First-principles data

According to r²SCAN, interstitial carbon at the asymmetric 35.4° Σ27 grain boundary (1 -4 1)/(-11 -4 5) in face-centred cubic iridium (site ranked 76 of 148 by stability with a machine-learned interatomic potential (1 = most stable), 1.06 solute atoms/nm²) (remark: not checked against measurements; the solute changed the boundary's structure) has a binding energy relative to the solute's most stable bulk Ir site, negative when bound of -0.73 eV.